DFT results

Crystal; Space group; Functional; Electron density-of-states effective mass [m0]; Conduction band effective density of states Nc at 300 K [cm^-3]; Energy offset of the next same-spin conduction band [eV]; Valence band DOS mass [m0]; Hole effective density of states (Nv) at 300 K [cm^-3]; Energy separation to the next valence band of the same spin [eV]
sodium lithium neptunium bromide (NaLi2NpBr6); R3; r²SCAN+rVV10; 25; 3.2e+21; 0.08; 20; 2.2e+21; 0.11